Task: estimate the transition-state theory on HSE06-D3(BJ)//r²SCAN+rVV10 result for the reaction C2H5O* + H2O → EtOH + OH* at a full inhibitor layer of ethanol (bound by EtOH + OH* → C2H5O* + H2O; 3.4 per nm²) on a-SiO2 (4.1 OH/nm²) (1.45 nm² surface unit cell, gas-phase pressure of 10 Pa) (remark: r2SCAN+rVV10 missed its lab check on layers' densities and losses; a lower path may exist; one patch of a glass that a learned potential made; the slab has a lower form).
Answer: activation energy for reaction out of the adsorbed state from the Arrhenius equation at 250 °C 1.52 eV, log10(k/s⁻¹) from the adsorbed state at 250 °C -1.9, log10 kr (reverse reaction, kr in s⁻¹) at 250 °C -1.7 and log10 of the reaction probability per surface collision at 250 °C -14.3